At the r²SCAN+rVV10 level, amorphous La53Al29Sr18 oxynitride with 16% N (remark: a learned potential made the glass; this method failed its lab check; its conductivities tend to be low) shows a Allen-Feldman thermal conductivity (100 K) of 0.392 W/(m K), a Allen-Feldman thermal conductivity (150 K) of 0.517 W/(m K), a Allen-Feldman thermal conductivity (200 K) of 0.601 W/(m K), a Allen-Feldman thermal conductivity (250 K) of 0.656 W/(m K), a Allen-Feldman thermal conductivity (400 K) of 0.739 W/(m K) and a Allen-Feldman thermal conductivity (500 K) of 0.763 W/(m K). According to r²SCAN+rVV10, amorphous Ta33W31Ba19Ti17 oxide (remark: a learned potential made the glass; this method failed its lab check; its conductivities tend to be low) has a Allen-Feldman thermal conductivity (100 K) of 0.268 W/(m K), a Allen-Feldman thermal conductivity (150 K) of 0.344 W/(m K), a Allen-Feldman thermal conductivity (200 K) of 0.400 W/(m K), a Allen-Feldman thermal conductivity (250 K) of 0.443 W/(m K), a Allen-Feldman thermal conductivity (400 K) of 0.520 W/(m K) and a Allen-Feldman thermal conductivity (500 K) of 0.546 W/(m K). According to r²SCAN+rVV10, a-Si:H (50 at.% H, mass density 2.073 g cm⁻³) (remark: a learned potential made the glass; this method failed its lab check; its conductivities tend to be low) has a Allen-Feldman thermal conductivity (600 K) of 0.670 W/(m K). According to r²SCAN+rVV10, amorphous Zr57Mg29La14 oxide (remark: a learned potential made the glass; this method failed its lab check; its conductivities tend to be low) has a Allen-Feldman thermal conductivity (600 K) of 1.11 W/(m K). At the r²SCAN+rVV10 level, a-Zn-In-Al-O (cation ratio Zn:In:Al = 65:25:10) (remark: a learned potential made the glass; this method failed its lab check; its conductivities tend to be low) shows a Allen-Feldman thermal conductivity (100 K) of 0.451 W/(m K), a Allen-Feldman thermal conductivity (150 K) of 0.582 W/(m K), a Allen-Feldman thermal conductivity (200 K) of 0.671 W/(m K), a Allen-Feldman thermal conductivity (250 K) of 0.730 W/(m K), a Allen-Feldman thermal conductivity (400 K) of 0.819 W/(m K) and a Allen-Feldman thermal conductivity (500 K) of 0.845 W/(m K). At the r²SCAN+rVV10 level, amorphous germanium-selenium (13 at.% Ge and 87 at.% Se) (remark: a learned potential made the glass; this method failed its lab check; its conductivities tend to be low) shows a Allen-Feldman thermal conductivity (600 K) of 0.128 W/(m K). At the r²SCAN+rVV10 level, a-Sn-In-Zr-O (cation ratio Sn:In:Zr = 46:27:27) (remark: a learned potential made the glass; this method failed its lab check; its conductivities tend to be low) shows a Allen-Feldman thermal conductivity (600 K) of 0.991 W/(m K). At the r²SCAN+rVV10 level, a-Hf₂₁.₆Al₁₉.₉O₂₉.₂N₂₉.₂ (remark: a learned potential made the glass; this method failed its lab check; its conductivities tend to be low) shows a Allen-Feldman thermal conductivity (600 K) of 0.968 W/(m K). At the r²SCAN+rVV10 level, amorphous Si57Ge29Ca14 oxide (remark: a learned potential made the glass; this method failed its lab check; its conductivities tend to be low) shows a Allen-Feldman thermal conductivity (100 K) of 0.417 W/(m K), a Allen-Feldman thermal conductivity (150 K) of 0.547 W/(m K), a Allen-Feldman thermal conductivity (200 K) of 0.629 W/(m K), a Allen-Feldman thermal conductivity (250 K) of 0.686 W/(m K), a Allen-Feldman thermal conductivity (400 K) of 0.784 W/(m K) and a Allen-Feldman thermal conductivity (500 K) of 0.820 W/(m K). At the r²SCAN+rVV10 level, a-SiN₀.₀₇₅ (mass density 2.264 g cm⁻³) (remark: a learned potential made the glass; this method failed its lab check; its conductivities tend to be low) shows a Allen-Feldman thermal conductivity (600 K) of 0.829 W/(m K). According to r²SCAN+rVV10, a-Ta-Ti-O (cation ratio Ta:Ti = 60:40) (remark: a learned potential made the glass; this method failed its lab check; its conductivities tend to be low) has a Allen-Feldman thermal conductivity (600 K) of 0.993 W/(m K). According to r²SCAN+rVV10, amorphous gallium-germanium-antimony-sulfur (13 at.% Ga, 25 at.% Ge, 32 at.% Sb and 30 at.% S) (remark: a learned potential made the glass; this method failed its lab check; its conductivities tend to be low) has a Allen-Feldman thermal conductivity (100 K) of 0.166 W/(m K), a Allen-Feldman thermal conductivity (150 K) of 0.179 W/(m K), a Allen-Feldman thermal conductivity (200 K) of 0.185 W/(m K), a Allen-Feldman thermal conductivity (250 K) of 0.188 W/(m K), a Allen-Feldman thermal conductivity (400 K) of 0.192 W/(m K) and a Allen-Feldman thermal conductivity (500 K) of 0.192 W/(m K). At the r²SCAN+rVV10 level, a-Y-Hf-Zr-O (cation ratio Y:Hf:Zr = 39:31:30) (remark: a learned potential made the glass; this method failed its lab check; its conductivities tend to be low) shows a Allen-Feldman thermal conductivity (600 K) of 1.06 W/(m K). According to r²SCAN+rVV10, amorphous Hf/Sr-doped Al₂O₃ (17 cation % Hf and 6 cation % Sr) (remark: a learned potential made the glass; this method failed its lab check; its conductivities tend to be low) has a Allen-Feldman thermal conductivity (600 K) of 1.35 W/(m K). According to r²SCAN+rVV10, a-Al-Zr-O (cation ratio Al:Zr = 63:37) (remark: a learned potential made the glass; this method failed its lab check; its conductivities tend to be low) has a Allen-Feldman thermal conductivity (600 K) of 1.41 W/(m K). According to r²SCAN+rVV10, amorphous germanium-antimony-tellurium (29 at.% Ge, 7 at.% Sb and 64 at.% Te) (remark: a learned potential made the glass; this method failed its lab check; its conductivities tend to be low) has a Allen-Feldman thermal conductivity (600 K) of 0.140 W/(m K). At the r²SCAN+rVV10 level, a-(Hf₀.₇₆Ti₀.₂₄)O₂ (remark: a learned potential made the glass; this method failed its lab check; its conductivities tend to be low) shows a Allen-Feldman thermal conductivity (100 K) of 0.396 W/(m K), a Allen-Feldman thermal conductivity (150 K) of 0.561 W/(m K), a Allen-Feldman thermal conductivity (200 K) of 0.690 W/(m K), a Allen-Feldman thermal conductivity (250 K) of 0.785 W/(m K), a Allen-Feldman thermal conductivity (400 K) of 0.943 W/(m K) and a Allen-Feldman thermal conductivity (500 K) of 0.993 W/(m K). According to r²SCAN+rVV10, amorphous Si22In17Te61 (remark: a learned potential made the glass; this method failed its lab check; its conductivities tend to be low) has a Allen-Feldman thermal conductivity (600 K) of 0.118 W/(m K). At the r²SCAN+rVV10 level, a-ITZO (Zn:In:Sn = 46:35:19) (remark: a learned potential made the glass; this method failed its lab check; its conductivities tend to be low) shows a Allen-Feldman thermal conductivity (100 K) of 0.448 W/(m K), a Allen-Feldman thermal conductivity (150 K) of 0.585 W/(m K), a Allen-Feldman thermal conductivity (200 K) of 0.679 W/(m K), a Allen-Feldman thermal conductivity (250 K) of 0.742 W/(m K), a Allen-Feldman thermal conductivity (400 K) of 0.838 W/(m K) and a Allen-Feldman thermal conductivity (500 K) of 0.865 W/(m K). At the r²SCAN+rVV10 level, amorphous germanium-antimony-selenium-sulfur (7 at.% Ge, 30 at.% Sb, 56 at.% Se and 7 at.% S) (remark: a learned potential made the glass; this method failed its lab check; its conductivities tend to be low) shows a Allen-Feldman thermal conductivity (600 K) of 0.163 W/(m K). According to r²SCAN+rVV10, a-Zn-Ga-W-O (cation ratio Zn:Ga:W = 61:26:13) (remark: a learned potential made the glass; this method failed its lab check; its conductivities tend to be low) has a Allen-Feldman thermal conductivity (600 K) of 0.774 W/(m K). At the r²SCAN+rVV10 level, amorphous Ta58Si19Ti16Hf7 oxide (remark: a learned potential made the glass; this method failed its lab check; its conductivities tend to be low) shows a Allen-Feldman thermal conductivity (600 K) of 0.833 W/(m K). According to r²SCAN+rVV10, a-Hf-Y-Al-O (cation ratio Hf:Y:Al = 55:36:9) (remark: a learned potential made the glass; this method failed its lab check; its conductivities tend to be low) has a Allen-Feldman thermal conductivity (100 K) of 0.420 W/(m K), a Allen-Feldman thermal conductivity (150 K) of 0.581 W/(m K), a Allen-Feldman thermal conductivity (200 K) of 0.699 W/(m K), a Allen-Feldman thermal conductivity (250 K) of 0.784 W/(m K), a Allen-Feldman thermal conductivity (400 K) of 0.916 W/(m K) and a Allen-Feldman thermal conductivity (500 K) of 0.957 W/(m K). At the r²SCAN+rVV10 level, a-Al₁₉.₂Hf₁₉.₂O₅₀.₅N₁₁.₁ (remark: a learned potential made the glass; this method failed its lab check; its conductivities tend to be low) shows a Allen-Feldman thermal conductivity (600 K) of 1.03 W/(m K). According to r²SCAN+rVV10, a-Si-La-P-O (cation ratio Si:La:P = 50:39:11) (remark: a learned potential made the glass; this method failed its lab check; its conductivities tend to be low) has a Allen-Feldman thermal conductivity (100 K) of 0.342 W/(m K), a Allen-Feldman thermal conductivity (150 K) of 0.438 W/(m K), a Allen-Feldman thermal conductivity (200 K) of 0.502 W/(m K), a Allen-Feldman thermal conductivity (250 K) of 0.548 W/(m K), a Allen-Feldman thermal conductivity (400 K) of 0.630 W/(m K) and a Allen-Feldman thermal conductivity (500 K) of 0.661 W/(m K). At the r²SCAN+rVV10 level, amorphous Hf91Zr9 oxynitride with 46% N (remark: a learned potential made the glass; this method failed its lab check; its conductivities tend to be low) shows a Allen-Feldman thermal conductivity (600 K) of 0.970 W/(m K). According to r²SCAN+rVV10, amorphous Sn38Ga26In20Zn16 oxide (remark: a learned potential made the glass; this method failed its lab check; its conductivities tend to be low) has a Allen-Feldman thermal conductivity (100 K) of 0.445 W/(m K), a Allen-Feldman thermal conductivity (150 K) of 0.594 W/(m K), a Allen-Feldman thermal conductivity (200 K) of 0.697 W/(m K), a Allen-Feldman thermal conductivity (250 K) of 0.768 W/(m K), a Allen-Feldman thermal conductivity (400 K) of 0.879 W/(m K) and a Allen-Feldman thermal conductivity (500 K) of 0.912 W/(m K). According to r²SCAN+rVV10, a-C:H (25 at.% H, mass density 1.807 g cm⁻³) (remark: a learned potential made the glass; this method failed its lab check; its conductivities tend to be low) has a Allen-Feldman thermal conductivity (600 K) of 1.67 W/(m K). At the r²SCAN+rVV10 level, amorphous antimony-sulfur (37 at.% Sb and 63 at.% S) (remark: a learned potential made the glass; this method failed its lab check; its conductivities tend to be low) shows a Allen-Feldman thermal conductivity (600 K) of 0.216 W/(m K). According to r²SCAN+rVV10, a-(Hf₀.₇₂Si₀.₂₈)O₂ (remark: a learned potential made the glass; this method failed its lab check; its conductivities tend to be low) has a Allen-Feldman thermal conductivity (600 K) of 0.825 W/(m K). At the r²SCAN+rVV10 level, a-Si-Nb-Zr-Ti-O (cation ratio Si:Nb:Zr:Ti = 58:30:7:5) (remark: a learned potential made the glass; this method failed its lab check; its conductivities tend to be low) shows a Allen-Feldman thermal conductivity (100 K) of 0.401 W/(m K), a Allen-Feldman thermal conductivity (150 K) of 0.541 W/(m K), a Allen-Feldman thermal conductivity (200 K) of 0.636 W/(m K), a Allen-Feldman thermal conductivity (250 K) of 0.705 W/(m K), a Allen-Feldman thermal conductivity (400 K) of 0.829 W/(m K) and a Allen-Feldman thermal conductivity (500 K) of 0.874 W/(m K). At the r²SCAN+rVV10 level, a-ITZO (Sn:Zn:In = 53:30:17) (remark: a learned potential made the glass; this method failed its lab check; its conductivities tend to be low) shows a Allen-Feldman thermal conductivity (100 K) of 0.442 W/(m K), a Allen-Feldman thermal conductivity (150 K) of 0.584 W/(m K), a Allen-Feldman thermal conductivity (200 K) of 0.682 W/(m K), a Allen-Feldman thermal conductivity (250 K) of 0.751 W/(m K), a Allen-Feldman thermal conductivity (400 K) of 0.858 W/(m K) and a Allen-Feldman thermal conductivity (500 K) of 0.890 W/(m K).